## NbPd, (100) film, about 9 Å thick (on the ordered crystal's own axes), with Hf for the outermost Nb
HSEsol results
WF: 4.2 eV

## SnGeO3 [P21/c], ultrathin sheet, 1 layer
HSEsol+SOC results
calculated E_g^dir: 3.341 eV
directionally averaged hole effective mass (harmonic mean): 0.934 mₑ

## Pd5Au4Bi [P4/mmm]
r2SCAN results
a: 3.388 Å
unit cell dimension c: 14.91 Å
density ρ: 14.83 g/cm³
⟨d_NN⟩: 2.809 Å
minimum nearest-neighbour distance: 2.783 Å

## rhombohedral potassium niobate, indium atom occupying a niobium lattice site, 1 in 7
HSE06 results
calculated largest eigenvalue gap in the neighborhood of the Fermi level: 3.140 eV
calculated energy of the lowest unoccupied state relative to the highest occupied state: 0.000 eV
maximum atom-resolved spin moment: 0.169 Bohr magnetons

## AgNiTi [I4mm], gold atom occupying a nickel lattice site, 1 in 9
OFR2 results
near-Fermi-level density of states (DOS, window half-width ≈ 0.4 eV): 0.499 states/eV per atom

## GaZnIr2 (110) surface [P4/mmm], 12.7 Å film
r²SCAN+SOC results
remark: doubtful
near-Fermi-level density of states (DOS, window half-width ≈ 0.2 eV): 0.520 states/eV per atom

## BiSr2RbO5 [Immm]
PBEsol results
G_Hill: 43.10 GPa
VRH Young's modulus: 110.7 GPa
ν_H: 0.284
longitudinal sound velocity v_l (polycrystalline): 4.899 km s⁻¹
isotropic aggregate V_S: 2.691 km s⁻¹

## NiMgSi (100) surface [P4/nmm], 7.7 Å film
WC results
WF: 4.2 eV

## Sc8P3Te3S [R-3m], neutral scandium vacancy (5-fold site), 30-atom cell
r2SCAN results
mean outward relaxation of the nearest neighbours around the defect: 0.020 Å
maximum atomic displacement in the host lattice: 0.122 Å

## GaAuLa6 [C2/m], zinc atom occupying a gold lattice site, 1 in 4
HSE06 results
ΔE_sub: 0.8 eV

## NiRu2Hf3 (110) surface [P4/mmm], 11.3 Å film
optB86b-vdW results
near-Fermi-level density of states (DOS, window half-width ≈ 0.2 eV): 0.774 states/eV per atom

## RhLa2CaBa [P2/m]
PBEsol results
near-Fermi-level density of states (DOS, window half-width ≈ 0.4 eV): 1.137 states/eV per atom

## Cu9Ag [Cmmm], neutral interstitial carbon, 50-atom cell, Cu-rich
LDA results
remark: doubtful: it includes the strain energy of another functional's geometry
formation energy E_f: 2.2 eV

## Ru5Ir [P-62m], (10-10) surface, 16.2 Å film
HSE06 results
WF: 4.4 eV

## TaHf3C2N2 [Cmmm], neutral hafnium vacancy (next to 2 C and 4 N), 32-atom cell, from the pure elements
vdW-DF3-opt1 results
remark: doubtful: it includes the strain energy of another functional's geometry
formation energy E_f: 3.5 eV

## GaPt4Si [P4/mmm], neutral silicon vacancy, 24-atom cell
HSE06 results
near-Fermi-level density of states (DOS, window half-width ≈ 0.4 eV): 0.271 states/eV per atom